compound & space group & case & theory & result \\
\hline
Co$_2$CuGe$_2$ & Pnma & wavelength: 633, thickness: 10 & r²SCAN & spectrally averaged (400–700 nm) volume-normalised absorption of a small nanosphere in water 15.5 μm² per μm³; spectrally averaged (700–1350 nm) volume-normalised absorption of a small nanosphere in water 5.0 μm² per μm³; ⟨ε$_2$^inter⟩ (λ = 800–2500 nm) 41.0 \\
inverse perovskite Sc$_3$AlC & - & - & r²SCAN & spectrally averaged (400–700 nm) volume-normalised absorption of a small nanosphere in water 10.2 μm² per μm³ \\
yttrium nickel borocarbide (YNi$_2$B$_2$C) & I4/mmm & wavelength: 633, thickness: 10 & GGA-PBEsol & spectrally averaged (400–700 nm) volume-normalised absorption of a small nanosphere in water 17.2 μm² per μm³; spectrally averaged (700–1350 nm) volume-normalised absorption of a small nanosphere in water 6.8 μm² per μm³; ⟨ε$_2$^inter⟩ (λ = 800–2500 nm) 22.0 \\
ScCoGe & Pnma & - & r²SCAN & spectrally averaged (400–700 nm) volume-normalised absorption of a small nanosphere in water 14.4 μm² per μm³ \\